Computed values

| compound | symmetry | functional | result |
|---|---|---|---|
| Cd2Hg8Se3S5Te2 | C2 | r2SCAN | mean distance from Se to its 4 nearest neighbours 2.664 Å; mean distance from S to its 4 nearest neighbours 2.589 Å |
| Sc2Zr2SeS5 | Pm | r2SCAN | mean distance from Se to its 4 nearest neighbours 2.712 Å; mean distance from S to its 4 nearest neighbours 2.598 Å |
| Sc5AgSe4S4 | Imm2 | HSE06 | mean distance from Se to its 4 nearest neighbours 2.682 Å |
| Cu4In4Se7S | Imm2 | r2SCAN | mean distance from Se to its 4 nearest neighbours 2.522 Å |
| Fe4Te3SeS4 | Cm | r2SCAN | mean distance from Se to its 4 nearest neighbours 2.454 Å; mean distance from Te to its 4 nearest neighbours 2.533 Å |
| CdZn2STeSe | I212121 | HSE06 | mean distance from Se to its 4 nearest neighbours 2.593 Å |
| Cu3NiTe2Se2 | Cmm2 | r2SCAN | mean distance from Se to its 4 nearest neighbours 2.357 Å |
| MgHg2Se3 | Cm | r2SCAN | mean distance from Se to its 4 nearest neighbours 2.644 Å |
| Hg6SeSTe4 | Cm | r2SCAN | mean distance from Se to its 4 nearest neighbours 2.705 Å; mean distance from S to its 4 nearest neighbours 2.605 Å |
| Fe4As4TeSe3 | P1 | r2SCAN | mean distance from Se to its 4 nearest neighbours 2.486 Å |
| Cd5HgS3Se3 | Cm | r2SCAN | mean distance from Se to its 4 nearest neighbours 2.651 Å |
| Cu2In2SeS3 | C2 | r2SCAN | mean distance from Se to its 4 nearest neighbours 2.526 Å; mean distance from S to its 4 nearest neighbours 2.401 Å |
| Cd4Hg2SeSTe4 | C222 | r2SCAN | mean distance from Se to its 4 nearest neighbours 2.702 Å |
| Ag5Te2Se | C2/c | r2SCAN | mean distance from Se to its 4 nearest neighbours 2.574 Å |
| Cu2Ga4P2SeS3 | C2 | HSE06 | mean distance from Se to its 4 nearest neighbours 2.436 Å; mean distance from S to its 4 nearest neighbours 2.323 Å |
| Cs4Na2Li2TeSe3 | Fmm2 | PBEsol | mean distance from Se to its 4 nearest neighbours 2.842 Å |
| Fe2As2TeSe | P-1 | r2SCAN | mean distance from Se to its 4 nearest neighbours 2.518 Å |
| Mg2Hg4Se5S | P1 | r2SCAN | mean distance from Se to its 4 nearest neighbours 2.640 Å |
| Hg3CdSeSTe2 | Pm | r2SCAN | mean distance from Se to its 4 nearest neighbours 2.715 Å; mean distance from S to its 4 nearest neighbours 2.618 Å |